Simulation summary

the gas-phase dissociative electron attachment e⁻ + TeO2Cl2 → TeO2Cl⁻ + Cl / PBE0-D3(BJ)//ωB97X-D3(BJ) (remark: not checked against measurements) / E_th (thermochemical, 0 K) -2.12 eV
gas-phase dissociative ionization e⁻ + Fe(CO)3(SMe2) → Fe(CO)3 + Me2S⁺ + 2 e⁻ / PBE0-D3(BJ)//ωB97X-D3(BJ) (remark: not checked against measurements; a ground state's spin is unsure) / E_th (thermochemical, 0 K) 9.72 eV